First-principles data

## CsSeO₃F (P2₁/c)
r2SCAN results
minimum selenium–oxygen bond distance d_min: 1.61 Å
minimum selenium–fluorine bond distance d_min: 1.77 Å
minimum cesium–oxygen bond distance d_min: 3.10 Å

## intermetallic Ti₃TaPd (C2/m)
r2SCAN results
minimum titanium–palladium bond distance d_min: 2.75 Å
nearest-neighbour spacing d(Ti–Ti): 2.75 Å
nearest-neighbour spacing d(Ta–Ta): 2.78 Å

## Li4LaBi2 (P42/mnm)
r2SCAN results
minimum lithium–bismuth bond distance d_min: 2.84 Å
minimum lanthanum–bismuth bond distance d_min: 3.43 Å

## intermetallic Hf₄Zn₃Ga (Pmmm)
r2SCAN results
minimum hafnium–zinc bond distance d_min: 2.84 Å
minimum hafnium–gallium bond distance d_min: 2.87 Å